{"compound": "Pt3PdNi4", "space_group": "No. 25", "method": "DFT (PBEsol)", "electronic density of states near the Fermi level (within about 0.2 eV) [states/eV per atom]": 1.579, "electron spin polarization in an energy window around EF [%]": -49.93, "largest on-site spin moment [Bohr magnetons]": 0.762}
{"compound": "MoReSe4", "system": "ultrathin sheet", "method": "r2SCAN+SOC", "electronic density of states near the Fermi level (within about 0.2 eV) [states/eV per atom]": 0.516}
{"compound": "ordered Ga1.5In0.5NAs", "space_group": "No. 6", "method": "DFT (PBEsol)", "electronic density of states near the Fermi level (within about 0.2 eV) [states/eV per atom]": 0.128}
{"compound": "Pt4Au3", "space_group": "No. 146", "system": "lattice parameters set to Pt4Cu3 values", "method": "r2SCAN-L", "electronic density of states near the Fermi level (within about 0.2 eV) [states/eV per atom]": 0.762}
{"compound": "SnMo2Se2Te4", "space_group": "P3m1", "method": "DFT-LDA", "electronic density of states near the Fermi level (within about 0.2 eV) [states/eV per atom]": 0.242}
{"compound": "NbMoCr3C2", "space_group": "No. 8", "system": "uniaxial ε_[001] = +2%, ε⊥ = 0", "method": "DFT (r2SCAN)", "remark": "doubtful: the average over energy may be far from the value at the Fermi level itself, and can even change the other way", "electronic density of states near the Fermi level (within about 0.2 eV) [states/eV per atom]": 0.613}
{"compound": "SrIr2Si2", "space_group": "No. 139", "system": "uniaxial ε_[100] = +3%, ε⊥ = 0", "method": "DFT (PBEsol)", "electronic density of states near the Fermi level (within about 0.2 eV) [states/eV per atom]": 0.272, "energy difference ΔE with respect to the unstrained lattice [meV/atom]": 13.31, "applied uniaxial stress (σ > 0 for tension) [GPa]": 8.057}
{"compound": "V2CoGa", "space_group": "No. 71", "system": "[001]–[010] shear strain: +3.38%", "method": "LAK", "electronic density of states near the Fermi level (within about 0.2 eV) [states/eV per atom]": 0.888, "Fermi-surface average of vF [10⁵ m/s]": 2.587}
{"compound": "LuFeC2", "space_group": "No. 129", "method": "HSE03", "electronic density of states near the Fermi level (within about 0.2 eV) [states/eV per atom]": 0.304, "electron spin polarization in an energy window around EF [%]": 10.03, "largest on-site spin moment [Bohr magnetons]": 2.098}
{"compound": "CoCuAl", "space_group": "No. 156", "method": "hybrid DFT (HSE06)", "electronic density of states near the Fermi level (within about 0.2 eV) [states/eV per atom]": 0.280, "electron spin polarization in an energy window around EF [%]": -18.80, "largest on-site spin moment [Bohr magnetons]": 2.053}
{"compound": "MnNi6Zn", "space_group": "P-6m2", "method": "DFT (r2SCAN)", "electronic density of states near the Fermi level (within about 0.2 eV) [states/eV per atom]": 0.647, "electron spin polarization in an energy window around EF [%]": -48.46, "largest on-site spin moment [Bohr magnetons]": 3.651}
{"compound": "Sc5Cu4Al", "space_group": "P4/mmm", "method": "OFR2", "electronic density of states near the Fermi level (within about 0.2 eV) [states/eV per atom]": 0.686}
{"compound": "full-Heusler ZrCo2Sn", "method": "DFT (r2SCAN)", "electronic density of states near the Fermi level (within about 0.2 eV) [states/eV per atom]": 0.195, "Fermi-surface average of vF [10⁵ m/s]": 5.193, "electron spin polarization in an energy window around EF [%]": 95.70, "largest on-site spin moment [Bohr magnetons]": 1.240}
{"compound": "silicon sesquitelluride", "space_group": "No. 162", "method": "DFT-LDA", "electronic density of states near the Fermi level (within about 0.2 eV) [states/eV per atom]": 0.377}
{"compound": "copper", "space_group": "No. 229", "system": "at p = 2 GPa", "method": "MS2", "electronic density of states near the Fermi level (within about 0.2 eV) [states/eV per atom]": 0.304, "Fermi-surface average of vF [10⁵ m/s]": 10.94}
{"compound": "V6RuCo", "space_group": "No. 200", "method": "DFT (PBEsol)", "electronic density of states near the Fermi level (within about 0.2 eV) [states/eV per atom]": 0.867}
{"compound": "ordered Zn0.25Cd0.75Te", "space_group": "No. 221", "method": "DFT (r2SCAN)", "electronic density of states near the Fermi level (within about 0.2 eV) [states/eV per atom]": 0.505}
{"compound": "Hf5Al2N3", "space_group": "No. 166", "method": "HSE03", "electronic density of states near the Fermi level (within about 0.2 eV) [states/eV per atom]": 0.282}
{"compound": "AlB3N2P2", "space_group": "No. 25", "method": "GFN1-xTB (tight binding)", "electronic density of states near the Fermi level (within about 0.2 eV) [states/eV per atom]": 0.150}
{"compound": "Ti2V4Pd3", "space_group": "Fmm2", "system": "+1.5% shear strain between [010] and [001]", "method": "DFT (r2SCAN)", "electronic density of states near the Fermi level (within about 0.2 eV) [states/eV per atom]": 1.270, "energy difference ΔE with respect to the unstrained lattice [meV/atom]": 0.828, "tangential stress [GPa]": 1.204}
{"compound": "TiSe2", "space_group": "P63mc", "system": "at 4 GPa", "method": "r2SCAN+rVV10", "electronic density of states near the Fermi level (within about 0.2 eV) [states/eV per atom]": 0.295}
{"compound": "Pd5Ag2Se", "space_group": "No. 107", "system": "lattice parameters set to Pd5Ag2Te values", "method": "DFT (PBEsol)", "electronic density of states near the Fermi level (within about 0.2 eV) [states/eV per atom]": 0.541, "shear modulus (VRH average) [GPa]": 22.65, "modulus of elasticity (Hill average) [GPa]": 64.05, "elastic tensor component C11 [GPa]": 129.0, "elastic tensor component C12 [GPa]": 123.2, "elastic tensor component C13 [GPa]": 109.7}
{"compound": "TlKIn2O2", "space_group": "Cm", "method": "WC", "electronic density of states near the Fermi level (within about 0.2 eV) [states/eV per atom]": 0.127}
{"compound": "Zr2Mn3Ga", "space_group": "No. 166", "system": "at p = 5 GPa", "method": "BLYP", "electronic density of states near the Fermi level (within about 0.2 eV) [states/eV per atom]": 1.050}
{"compound": "InTaNi2", "space_group": "No. 123", "method": "hybrid DFT (HSE06)", "electronic density of states near the Fermi level (within about 0.2 eV) [states/eV per atom]": 0.314, "Fermi-surface average of vF [10⁵ m/s]": 6.676, "shear modulus (VRH average) [GPa]": 61.44, "modulus of elasticity (Hill average) [GPa]": 163.2, "elastic tensor component C11 [GPa]": 242.5, "elastic tensor component C12 [GPa]": 141.0}
{"compound": "MoCu2", "space_group": "No. 139", "method": "WC", "electronic density of states near the Fermi level (within about 0.2 eV) [states/eV per atom]": 0.636, "Fermi-surface average of vF [10⁵ m/s]": 5.318}
{"compound": "Ge2Ga2Se5", "space_group": "P-3m1", "method": "vdW-DF-C09", "electronic density of states near the Fermi level (within about 0.2 eV) [states/eV per atom]": 0.149}
{"compound": "cubic perovskite BaNbO3", "space_group": "Pm-3m", "system": "at 6 GPa", "method": "hybrid DFT (HSE06)", "electronic density of states near the Fermi level (within about 0.2 eV) [states/eV per atom]": 0.169}
{"compound": "Pt3FeNi4", "space_group": "No. 25", "method": "AM05", "electronic density of states near the Fermi level (within about 0.2 eV) [states/eV per atom]": 1.383, "electron spin polarization in an energy window around EF [%]": -58.71, "largest on-site spin moment [Bohr magnetons]": 2.853}
{"compound": "Hf4NiGaN2", "space_group": "No. 187", "method": "WC", "electronic density of states near the Fermi level (within about 0.2 eV) [states/eV per atom]": 0.598}
{"compound": "Ge3Pb2C3", "space_group": "No. 187", "method": "DFT-LDA", "electronic density of states near the Fermi level (within about 0.2 eV) [states/eV per atom]": 0.458}
{"compound": "MoCo3Si4", "space_group": "No. 146", "system": "+3% biaxial strain parallel to (10-10), zero out-of-plane strain", "method": "DFT (PBEsol)", "electronic density of states near the Fermi level (within about 0.2 eV) [states/eV per atom]": 0.782, "energy difference ΔE with respect to the unstrained lattice [meV/atom]": 29.50, "average in-plane normal stress (+ tensile, − compressive) [GPa]": 12.54}